Computed values

Crystal	Space group	System	Functional	Density of states N(E) averaged over approximately EF ± 0.4 eV [states/eV per atom]
Y3AlC3	Pmma	Ga substituting for Al, 1 in 4	r2SCAN	0.288